Simulation summary

chlorine transfer from adsorbed SiCl3I to the Si-terminated (10-11) surface of hexagonal MoSi2 to form adsorbed SiCl2I by optB88-vdW//rev-vdW-DF2 (remark: the same calculation in rev-vdW-DF2 missed its lab check; the surface itself rearranges) => activation energy from the adsorbed reactant 0.84 eV, apparent activation energy relative to the gas-phase reactant 0.18 eV
an adlayer of atomic I on Si-terminated Mo5Si3(110), 1.01 nm² cell by r2SCAN+rVV10//rev-vdW-DF2 (remark: not checked against measurements) => mean formation energy per adsorbate at 7.0 per nm², against I2(g) -1.57 eV, mean formation energy per adsorbate at 8.0 per nm², against I2(g) -1.36 eV, mean formation energy per adsorbate at 9.0 per nm², against I2(g) -1.07 eV
vacancy-compensated Sc-doped Pca2₁ ZrO2, Sc on 6.25% of cation sites and vacancies on 1.56% of O sites, (111) film at +1% biaxial strain, one quasi-random Zr30Sc2O63 cell, single domain, axis 1 the long one and 3 along the polarization as counted from fluorite by r2SCAN meta-GGA (remark: not checked against measurements) => elastic stiffness coefficient c44 (Voigt notation) 76 GPa, elastic stiffness coefficient c55 (Voigt notation) 66 GPa, elastic stiffness coefficient c66 (Voigt notation) 102 GPa
OH-terminated amorphous SiO2 (4.1 OH/nm²), reaction O-H* + (O)2Zr(C5H5)(NMe2)* → (O)3Zr(C5H5)* + HNMe2 (later ligand exchange; following O-H* + ZrCp(NMe2)3 → O-Zr(C5H5)(NMe2)2* + HNMe2 and then O-H* + O-Zr(C5H5)(NMe2)2* → (O)2Zr(C5H5)(NMe2)* + HNMe2; the grafted Zr is bonded to two O of the surface), 1.45 nm² cell by transition-state theory on RPBE//r2SCAN+rVV10 (remark: r2SCAN+rVV10 missed its lab check on barriers; may be largely strain; one patch of a glass that a learned potential made) => log10(k/s⁻¹) at 100 °C 11.5, log10(k/s⁻¹) at 200 °C 11.7, log10(k/s⁻¹) at 300 °C 11.9, log10(k/s⁻¹) at 400 °C 12.0
clean Si(001)-2×1, band of the antisymmetric deformation of SiH3 bonded to C (mixed with the umbrella of SiH3 bonded to C; 2 modes per cell) at the reacting site after the step SiH4(g) → SiH3* + H* (at the two atoms of one dimer (bare Si and bare C)), 2.4 nm² cell by GGA-PBEsol (remark: not checked against measurements; the product may have lower forms) => infrared band strength per cell for out-of-plane polarisation 0.1 km/mol
O_i defect in amorphous In-Ga-Zn oxide, cation ratio In:Ga:Zn = 2:1:2, at a site where it rests at charge 0 as a peroxide ion, with O bonded to Zn at 1.99 Å, Zn at 1.99 Å, and O bonded to Zn at 1.96 Å, In at 2.24 Å by HSE06 hybrid DFT (remark: a learned potential made the glass; not checked against measurements, and a related check on crystals missed; a single hole may be bound too weakly; one site in one model; a lower form of another sort isn't counted) => U_eff -1.29 eV
amorphous gallium-zinc oxide (5:1 Ga:Zn), Zn atom (neighbours O at 1.90, 1.91 and 1.99 Å; nearest metal Zn at 2.94 Å; 2.82 Å from the defect) at interstitial H (charge +1; as a hydroxyl; nearest metals Zn at 2.4 Å, Ga at 2.6 Å, Ga at 2.6 Å, Zn at 2.8 Å and Zn at 2.8 Å) by r2SCAN ΔSCF (remark: not checked against measurements; a learned potential made the glass; without the cell's charged background, about 0.2 eV higher per unit of positive charge) => ΔE_B(Zn 2p) with respect to the pristine-film Zn average 0.62 eV
gaseous Bi(SH)⁻, doublet, anion of: (sulfanyl)bismuth by ωB97X-D3(BJ) => ZPE correction 0.226 eV
gaseous CH3CF2, name: 1,1-difluoroethyl radical by r2SCAN-D4//ωB97X-D3(BJ) => adiabatic ionization energy 7.79 eV
the Hf vacancy on Si-terminated C49 HfSi2(021), ideal cut by r2SCAN meta-GGA (remark: not checked against measurements; its lowest form is Si vacancy plus Hf vacancy plus Si adatom; a lower form of the defect may exist; another, rearranged cut of this plane is lower; this ideal face wouldn't be stable in equilibrium) => E_form^eff (T = 300 °C, vs. bulk crystal at exact stoichiometry) 0.98 eV
gas-phase reaction Ni(dmap)2 + H2O → Ni(OH)(dmap) + Hdmap, dmap: 1-dimethylamino-2-propoxo by transition-state theory on ωB97M(2)//PBE0-D3(BJ) (remark: not checked against measurements; the saddle lies below the separated products; far from the other functionals; a ground state's spin is unsure; the products need a change of spin; the barrier from the reactants' complex may be much higher) => log10 of the rate per molecule in s⁻¹ at a co-reactant partial pressure of 100 Pa and 200 °C -5.8, log10 of the rate per molecule in s⁻¹ at a co-reactant partial pressure of 100 Pa and 300 °C -4.3, log10 of the rate per molecule in s⁻¹ at a co-reactant partial pressure of 100 Pa and 400 °C -3.3
gaseous BiH2(NiPr2) by PBE0-D3(BJ) => magnitude of the dipole moment 0.79 D, orbital energy of the HOMO -5.84 eV, calculated ε_LUMO − ε_HOMO 5.29 eV, zero-point energy (ZPE) 543.0 kJ mol⁻¹, standard molar entropy at 298 K 456 J/(mol K), strongest infrared absorption peak, harmonic wavenumber 1745 1/cm
aqueous [MnO4]²⁻, tetrahedral, doublet by ωB97M-V/SMD//B3LYP-D4 with 12 explicit outer waters => average summed intrinsic atomic orbital charge of the outer-sphere waters -0.51 e
the aqueous cleavage of the Sn-N bond of Sn(OH)3-NHSn(OH)3 (a cluster model of the oxidised surface of a nitride of Sn) by HF2⁻, 3 further explicit waters, etchant at 1 mol/L, a path on which the metal first binds the new group by r2SCAN-D4/SMD//B3LYP-D4 (remark: this method missed its lab check; the change with temperature is unreliable; the metal has fewer neighbors than in many solids, so may react far more easily than its film; the metal may hold too few waters; ωB97M-V's barriers on metals are below measured ones; forms with a further bridge, which can be much lower, were left out) => log10(k_Eyring/s⁻¹) per bond at 80 °C with 1 mol/L etchant 3.9
CH3CO(ads) → CH3C(ads) + O(ads) on the Ni(111) surface by rev-vdW-DF2 (remark: this method missed its lab check) => activation energy from the adsorbed reactant 0.93 eV
symmetric tilt boundary on the (22-41) plane of hcp rhenium, rotation axis [1-100] by r2SCAN meta-GGA (remark: this method missed its lab check; a lower structure may exist) => grain-boundary energy γ_GB 1.656 J m-2, V_exc per unit area 0.21 angstrom
4H-SiC(0001), with one H on each top Si atom, C atom (in CHF2; bonded to H and 2 F, and to Si of the surface) of reacted CF2 (turned into CHF2 (with H from the slab, on Si)), coverage 1.02 per nm² by HSE06 ΔSCF on r2SCAN+rVV10 geometries (remark: not checked against measurements; other products may be lower) => XPS chemical shift of C 1s vs. C bonded to 2 F in CF2(g) -5.03 eV
clean Pt(111), one impact of a neutral 6.8 eV Xe atom, incident at 30° from the normal, on a line that passes 0.92 Å from Pt at the top and 1.86 Å from Pt at the top, slab at 0 K by r2SCAN molecular dynamics (remark: not checked against measurements; one trajectory, not a mean) => number of substrate bonds left broken 0.00
hydroxylated cubic bixbyite In2O3(111) (3.4 bridging OH/nm²), C atom (in C2H5S; bonded to 3 H and C) of the adsorbed product of the step OH* + EtSH → SEt* + H2O, coverage 0.56 per nm² by PBEsol ΔSCF on r2SCAN+rVV10 geometries (remark: not checked against measurements; the product may have lower forms) => E_b(C 1s) − E_b(1s of C bonded to 3 H and C in gaseous EtSH) -1.74 eV
near-interfacial (V_O + Cl) defect in the a-Al2O3/bixbyite In2O3(001) heterostructure, 5.2 Å into the amorphous Al2O3 from interface 1 by HISS (remark: one site in one model; a nearby site is lower; a lower state of another sort isn't counted; a lower structure may be missing; not checked against measurements) => energy released on capturing an isolated chlorine atom from vacuum (E_F − E_V = 0 in bixbyite In2O3) 0.57 eV, binding energy relative to an isolated Cl atom with the Fermi level at midgap of bixbyite In2O3 (positive = bound) 2.35 eV
V + V system (two neutral atoms in free space), lowest electronic state found, relative to the separate atoms by scalar-relativistic r2SCAN (remark: not checked against measurements) => potential energy of interaction with the atoms 0.2 Å apart 9954.5 eV, potential energy of interaction with the atoms 0.25 Å apart 6181.5 eV, potential energy of interaction with the atoms 0.3 Å apart 3978.3 eV, potential energy of interaction with the atoms 0.35 Å apart 2658.6 eV, potential energy of interaction with the atoms 0.4 Å apart 1851.6 eV, potential energy of interaction with the atoms 0.45 Å apart 1341.1 eV
solution reaction HCl + Zr(OH)3(OSi(OH)3) → Si(OH)4 + ZrCl(OH)3 (solvent: water), undissociated molecules at 1 mol/L in pure water, no explicit solvent by ωB97M-V/SMD//B3LYP-D4 (remark: checked against only a few measurements) => ΔG_rxn at 25 °C -28.1 kJ mol⁻¹, reaction energy (electronic, no ZPE or thermal corrections) -29.2 kJ mol⁻¹
Co(CO)3(NO)* → Co(CO)3* + NO* on Si-terminated CoSi2(111) with 16.1 preadsorbed Si atoms/nm², 1.12 nm² cell by harmonic transition-state theory on r2SCAN+rVV10//rev-vdW-DF2 (remark: the same calculation in rev-vdW-DF2 missed its lab check on clean surfaces' barriers) => lg(k_fwd/s⁻¹) at 200 °C 1.9, lg(k_fwd/s⁻¹) at 300 °C 3.9, lg(k_fwd/s⁻¹) at 400 °C 5.3, base-10 logarithm of the per-site reverse rate constant in s⁻¹ at 300 °C and unit coverages 6.6, log10 of the reaction probability per gas-surface collision at 300 °C -5.3
dissociative electron capture by gaseous SiF2I to give SiFI⁻ and atomic fluorine by B2GP-PLYP-D3(BJ)//ωB97X-D3(BJ) (remark: not checked against measurements) => 0 K thermochemical limit for the reaction 3.54 eV